Computed values

Within LC-ωPBE-D3(BJ)/SMD//B3LYP-D4, Si-H bond oxidation by HO2⁻ in water, with the SiH2(NH2)-H cluster representing hydrogen-rich nitride or polysilazane (3 further explicit waters, etchant at 1 mol/L, multistep oxidation) (remark: this method missed its lab check) is found to have a Gibbs energy of the reactant complex relative to the separated reactants (25 °C) of 12.0 kJ/mol, a Gibbs energy of the first intermediate relative to the separated reactants (adduct, 25 °C) of 21.0 kJ/mol, a Gibbs energy of the second transition state relative to the separated reactants (H transfer, 25 °C) of 22.2 kJ/mol, a Gibbs energy of the second intermediate relative to the separated reactants (adduct, 25 °C) of -21.2 kJ/mol, a Gibbs energy of the third transition state relative to the separated reactants (Si-O forms, 25 °C) of 33.7 kJ/mol and a Gibbs energy of the third intermediate relative to the separated reactants (adduct, 25 °C) of -3.3 kJ/mol.
Interstitial Ag in rutile GeO2 (P42/mnm) was studied in DD-RSH-CAM (remark: a lower state may be missing; this method missed its lab check on levels), where its zero phonon line (hole capture at charge +1) equals 2.67 eV, its relaxation energy (hole capture at charge +1) equals 1.61 eV, its mean phonon energy (hole capture at charge +1) equals 61 meV, its classical barrier to nonradiative capture (hole capture at charge +1) equals 0.18 eV, its emission peak if radiative (hole capture at charge +1) equals 1.07 eV and its emission width at 300 K (hole capture at charge +1) equals 0.81 eV.
Within RPBE at r²SCAN's lattice, B on Si's site next to La on Hf's site in HfSiO4 (I41/amd) (charge 0, Cs symmetry) is found to have a mean distance from B to 2 O neighbours (for the defect's B) of 1.382 Å.
Within HSE06 hybrid DFT, O interstitial near the o-Hf0.5Zr0.5O2(100)/a-SiO2 interface (0.8 Å into the amorphous SiO2 from interface 2, bonded to 1 O + 1 Si at charge +2, bonded to 1 Hf + 2 Si at charge -2) (remark: one site in one model; a metastable level; not converged with the cell's size; this method missed its lab check; includes rebonding) is found to have a vertical level above valence band of orthorhombic Hf0.5Zr0.5O2 (charge -1 to -2) of 4.87 eV, a relaxation energy after the vertical transition (charge -1 to -2) of 2.63 eV and a mass-weighted displacement ΔQ between the charge states (-1/-2) of 11.4 amu^½ Å.
F on O's site in ZrSiO4 (I41/amd) (net spin 0 μB at charge +1 and 1 μB at charge 0) was studied in HSE06 hybrid DFT (remark: one charge is never the lowest (negative U)), where its transition level above valence band (+1/0) equals 5.78 eV and its transition level below conduction band (+1/0) equals 0.67 eV.
A surface O atom (bonded to 4 La; 0.9 Å below the adsorbate-free surface's top heavy atom) beside reacted HCl (split into Cl (on La) and H (on O)) on hexagonal La2O3 with a bare (0001) surface (coverage 0.83 per nm²) was studied in r²SCAN+rVV10 (remark: other products may be lower), where its shortest bond length O-La equals 2.32 Å and its longest bond length O-La equals 2.59 Å.
An O atom (neighbours Ga at 1.84 Å (which has 4 O), Zn at 1.88 Å (4 O), Ga at 1.93 Å (5 O)) in a-InGaZnO (In:Ga:Zn = 1:4:1) (defect-free, quenched sample 4) was studied in r2SCAN meta-GGA (remark: not checked against measurements; a learned potential made the glass), where its initial-state O 1s binding-energy shift (relative to its element's mean in the defect-free film) equals -0.28 eV.
Au on Si's site next to In on Si's site in diamond cubic Si (Fd-3m) (charge 0, spin 1, about C3v symmetry, nucleus: Si with 4 Si at 2.35 to 2.36 Å, 5.72 Å from the atom with the most spin, mean of 3 alike) was studied in HSE06 hybrid DFT (remark: the ground state is unsure), where its net spin on the atom (in its Voronoi cell) equals 0.021 electrons, its net s spin on the atom (in its PAW sphere) equals 0.001 electrons, its net p spin on the atom (in its PAW sphere) equals 0.009 electrons and its net d spin on the atom (in its PAW sphere) equals 0.001 electrons.
Within HSE06 hybrid DFT, the (Ti_Si–Si_N) defect complex in beta-Si3N4 (No. 176) (charge +3, spin 1, on the N site with 3 Si at a mean 1.74 Å, about Cs symmetry, nucleus: N with 3 Si at 1.74 to 1.78 Å and 1 Ti at 2.59 Å, 2.59 Å from the atom with the most spin, mean of 2 alike) is found to have a principal ¹⁴N hyperfine value (smallest in size) of 1.66 MHz, a principal ¹⁴N hyperfine value (middle in size) of 2.20 MHz, a principal ¹⁴N hyperfine value (largest in size) of 3.09 MHz and a core-polarization part of the isotropic ¹⁴N hyperfine coupling of -0.04 MHz.
An In atom (bonded to 5 O; to 6 O without the defect; 2.29 Å from the defect) at an O vacancy (charge +2; the missing O was bonded to 1 In and 2 Zn; nearest metals Zn at 2.0 Å, Zn at 2.1 Å, In at 2.3 Å, Zn at 3.2 Å and In at 3.6 Å) in amorphous In-Zn oxide (In:Zn = 5:1) was studied in r2SCAN meta-GGA (remark: such values missed their lab check, which had only other elements; a learned potential made the glass), where its quadrupole coupling C_Q of ¹¹⁵In equals 336 MHz and its field-gradient asymmetry η equals 0.45.
An O atom (bonded to 2 Ga and 1 Zn; 3.82 Å from the defect) at interstitial H (charge +1; as a hydroxyl; nearest metals Zn at 2.3 Å, Zn at 2.4 Å, Zn at 2.4 Å, Zn at 2.6 Å and Ga at 3.6 Å) in amorphous ternary oxide containing gallium and zinc in a mole ratio of 1 to 1 was studied in r2SCAN meta-GGA (remark: not checked against measurements; a learned potential made the glass; without the cell's charged background, about 0.2 eV higher per unit of positive charge; with the core hole its sign may differ), where its initial-state O 1s binding-energy shift (relative to its element's mean in the defect-free film) equals -0.46 eV and its initial-state O 1s binding-energy shift (relative to the same atom without the defect) equals 0.01 eV.
Within RPBE, Co (No. 194) (in uniaxial strain normal to (11-20), lateral lattice held) (remark: not checked against measurements; the functionals may not fail in the same way; in PBEsol an instability sets in before the peak) is found to have an ideal strength in uniaxial strain (first peak of the true stress) of 27.4 GPa and an engineering tensile strain at the peak stress of 63 %.
A Ge atom (bonded to 4 Cl, and to O of the surface) of intact adsorbed GeCl4 on Ir(111), with a quarter layer of O in fcc hollows (2×2) (coverage 0.98 per nm²) was studied in RPBE ΔSCF on r²SCAN+rVV10 geometries (remark: not checked against measurements; a 3p hole stands in for the 3d one; at best metastable, as a reacted form is lower), where its core-level Ge 3d5/2 binding-energy shift (relative to Ge bonded to 4 Cl in gaseous GeCl4, after adding the adsorbate-free surface's work function) equals -3.03 eV.
The reaction Sn(C2H5)3* + F* + C2H6(g) → Sn(C2H5)4* + HF(g) at a top Sn atom (originally bonded to 6 F) on SnF4(001) (1.65 nm² cell) was studied in HSE06-D3(BJ)//r²SCAN+rVV10 (remark: not checked against measurements; a ligand is more a radical than an anion; a state is an ion pair, not a neutral adsorbed molecule; a state may be metastable; its electronic state is in doubt), where its reaction energy of the ligand's uptake equals 3.23 eV.
Within RPBE, diffusion of the pair of substitutional Ti and a vacancy on Si sites along the Σ11 (113)[1-10] symmetric tilt grain boundary in fluorite CoSi2 (remark: not checked against measurements; a lower path may exist) is found to have a migration barrier (along [1-10]) of 2.65 eV, a migration barrier (along [33-2]) of 2.88 eV, a migration barrier in the easiest direction minus the bulk's of 0.78 eV and a migration barrier in the easiest direction minus the bulk's, plus the segregation energy of -1.68 eV.
the reaction Mo((CH3)3CN)2(N(CH3)2)2* → Mo((CH3)3CN)2(N(CH3)2)* + N(CH3)2* on Mo/Si-terminated tetragonal MoSi2(110) was studied in harmonic transition-state theory on RPBE//rev-vdW-DF2 (remark: only an estimate, as no saddle converged; the reactant is unbound in this method, so this means little), where its log10 of the forward rate constant in s⁻¹ (200 °C) equals 10.8, its log10 of the forward rate constant in s⁻¹ (300 °C) equals 11.3 and its log10 of the forward rate constant in s⁻¹ (400 °C) equals 11.8.
Within r2SCAN meta-GGA, Au on Ga's site at the Ga core of the Lomer edge dislocation in GaAs (F-43m) (Burgers vector 1/2⟨110⟩, line along ⟨110⟩, glide plane (001), core structure: 5/7 ring, one defect per 16.0 Å of line) (remark: not checked against measurements; the crystal between the cell's cores is strongly sheared) is found to have a transition level above the bulk valence band (+1/0, in the bulk) of 0.02 eV, a transition level above the bulk valence band (0/-1, in the bulk) of 0.27 eV and a transition level above the bulk valence band (-1/-2, in the bulk) of 0.57 eV.
an As vacancy with added F near the interface of Al2O3 on cation-terminated In0.5Ga0.5As(001) (4.9 Å into the In0.5Ga0.5As from interface 1, the upper cation-terminated (001) face of In0.5Ga0.5As against Al2O3) was studied in HISS (remark: one site in one model; includes a wider rearrangement of the stack; not checked against measurements), where its passivation reaction energy (negative if exothermic) exchanging atoms with F2 molecules (Fermi level at mid-gap of In0.5Ga0.5As) equals -4.27 eV and its passivation reaction energy (negative if exothermic) from HF, releasing 1/2 H2 (Fermi level at mid-gap of In0.5Ga0.5As) equals -1.23 eV.
Within LAK on r²SCAN geometries, rutile-phase GeO2 (space group P42/mnm) with 4.17% of the Ge atoms replaced by Zr (1.5×10²¹ cm⁻³) (periodic array of neutral dopants, at the undoped r2SCAN lattice, no spin-orbit coupling) (remark: not checked against measurements) is found to have a band velocity relative to the undoped band's (corrected for the array's band folding, conduction band, at the level that one electron per dopant would reach) of 0.88, a spectral weight kept by the unfolded band (conduction band, at the level that one electron per dopant would reach) of 85 %, a share of the band on Zr (conduction band, at the level that one electron per dopant would reach) of 4.9 % and a share of the band on the replaced atom before doping (conduction band, at the level that one electron per dopant would reach) of 2.4 %.
the reactant complex of the gas-phase ligand exchange MoHCl3 + SiH4 → MoH2Cl2 + SiH3Cl (triplet) was studied in ωB97X-D3(BJ), where its Mo-Cl distance (bond that the reaction breaks) equals 2.24 Å, its Mo-Cl Mayer bond order (bond that the reaction breaks) equals 1.07, its Si-H distance (bond that the reaction breaks) equals 1.50 Å, its Si-H Mayer bond order (bond that the reaction breaks) equals 0.81, its Mo-H distance (bond that the reaction forms) equals 2.26 Å and its Mo-H Mayer bond order (bond that the reaction forms) equals 0.13.
the aqueous conversion of [Ca(C2HO4)(H2O)6]⁺ (dodecahedral, singlet, ligand bound by 2 carboxyl O, protonated at carboxyl O) to [Ca(C2HO4)(H2O)5]⁺ (pentagonal bipyramidal, singlet, ligand bound by 2 carboxyl O, protonated at carboxyl O) (balanced by liquid water; ligand, in any protonation state: oxalate) was studied in ωB97M-V/SMD//B3LYP-D4 with no outer waters (remark: not checked against measurements), where its standard Gibbs energy change at 25 °C equals -0.8 kJ/mol.
Within r²SCAN+rVV10, a surface Ru atom (bonded to 9 Ru, and to O of the adsorbate; level with the adsorbate-free surface's top heavy atom; one of 3 alike) beside intact adsorbed Ru(acac)3 on clean (0001) surface of ruthenium (coverage 0.63 per nm²) (remark: partly dissociated, with a bond stretched by over 18%) is found to have a shortest bond length Ru-Ru of 2.56 Å, a longest bond length Ru-Ru of 2.76 Å and a bond length Ru-O (to the adsorbate) of 2.05 Å.
Within optB86b-vdW on r²SCAN geometries, Cr solute in IrSi (No. 62) (rich limits set by the pure elements or spontaneous vacancies, ignoring other compounds) (remark: the same calculation in r2SCAN missed its lab check) is found to have an equilibrium activation energy of diffusion by Ir vacancies, from its most stable site (Ir-rich) of 4.38 eV and an equilibrium activation energy of diffusion by Ir vacancies, from its most stable site (Si-rich) of 3.08 eV.
Within RPBE, H diffusion along the coincidence interface of Ir(111) with β-Si3N4(0001) (matched at 25:3 surface cells, rotated by 30°, Si3N4 strained by 3.2% and 3.2%) (remark: the same calculation in r2SCAN missed its lab check; an idealized interface) is found to have an energy of the substitutional H above the most stable state of H there of 1.06 eV.
Within PBEsol (partly with r²SCAN force constants) + T-matrix and Boltzmann transport, Er on Si's site in 4H-SiC (P63mc) (4H polytype, quasi-cubic (k) Si site, charge +1, 2 unpaired electrons, no free-carrier scattering, 1e20 defects/cm³) (remark: the same calculation in r2SCAN missed its lab check on dopants that give free carriers; the defect's scattering is probably a little low; leaves out scattering by the defect's spin or reorientation; rough, as its electronic state depends on the k-points; sensitive to a small gap between the defect's levels) is found to have a lattice thermal conductivity at 300 K (perpendicular to c) of 120 W/(m K) and a lattice thermal conductivity at 300 K (along c) of 109 W/(m K).
the gas-phase ligand exchange MoO2(acac)2 + BH3 → MoH(O)2(acac) + BH2OC(CH3)(CHC(CH3)(O)) (acac: acetylacetonate) was studied in ωB97X-D3(BJ), where its transition-state entropy at 298 K and 1 bar (relative to the separated reactants, singlet path, step 2 of 2) equals -148.2 J/(mol K) and its zero-point contribution to the transition-state enthalpy (relative to the separated reactants, singlet path, step 2 of 2) equals 10.4 kJ/mol.
Within HSE06 ΔSCF on r²SCAN+rVV10 geometries, a Zr atom (bonded to 4 Cl, and to 3 O of the surface) of intact adsorbed ZrCl4 on clean (101) face of TiO2 in the anatase structure (coverage 0.86 per nm²) (remark: not checked against measurements; less sure for a transition metal in a compound) is found to have a core-level Zr 3d5/2 binding-energy shift (relative to Zr bonded to 4 Cl in gaseous ZrCl4) of -1.66 eV.
Within binary-encounter-Bethe (BEB) theory on Hartree-Fock orbitals with an ωB97M-V threshold, gaseous MgPhCl (name: chloro(phenyl)magnesium) (remark: not checked against measurements) is found to have an electron energy at the peak of the ionization cross section of 69 eV.
the bimolecular gas-phase abstraction step Cl + Zn(C2H5)2 → Zn(CH3CH)(C2H5) + HCl was studied in ωB97X-D3(BJ), where its C-H distance (reacting bond in the first reactant) equals 1.11 Å, its C-H Mayer bond order (reacting bond in the first reactant) equals 0.94, its Hirshfeld charge on the Zn in the first reactant equals 0.48 e and its Hirshfeld charge on the C at the reaction site in the first reactant equals -0.26 e.
An N atom (bonded to 3 Ga at 1.91 to 1.97 Å and 1 Al at 1.93 Å; 2.3 Å from the defect's centre; 1.6 Å into the Al0.25Ga0.75N from the interface at the N face (000-1) of GaN) at interstitial H (charge -1; 0.3 Å into the Al0.25Ga0.75N from the interface at the N face (000-1) of GaN) in a stack of Al0.25Ga0.75N grown pseudomorphically on GaN(0001) was studied in HSE06 ΔSCF (remark: atoms' shifts narrowly missed their lab check; one small model of the interface; the alloy is an ordered stand-in), where its core-level N 1s binding-energy shift (relative to the same atom without the defect) equals -0.80 eV.
The ligand transfer Cl* + Al(CH3)3 → CH3* + AlCl(CH3)2, which hands CH3 to a top Cu atom (originally bonded to 3 Cl) on CuCl (110) (1.60 nm² cell) was studied in r²SCAN+rVV10 (remark: not checked against measurements; the whole slab distorted, so it may not be the real surface), where its adsorption energy before reaction (negative if bound) equals -0.77 eV and its reaction energy (from the separated reactants to the separated products, in the surface's lowest form found) equals -0.15 eV.
Within binary-encounter-Bethe (BEB) theory on G0W0 levels//ωB97X-D3(BJ), gaseous MoHF5 (name: pentafluorohydridomolybdenum) (remark: not checked against measurements) is found to have a total electron-impact ionization cross section at 200 eV of 9.52 Å², a total electron-impact ionization cross section at 500 eV of 6.33 Å² and a total electron-impact ionization cross section at 1000 eV of 4.04 Å².